crystal, space group, method, result
Na2Cr2HfS6, C2/m, r2SCAN, "a-axis hole mass mh,a 0.58 m_0; mh* along b 2.5 m_0; out-of-plane hole effective mass (⊥ ab) 44 m_0"
Ba4CuRe2O12, C2/m, HSE06, largest unsigned sphere-projected magnetic moment among copper sites 0.78 μ_B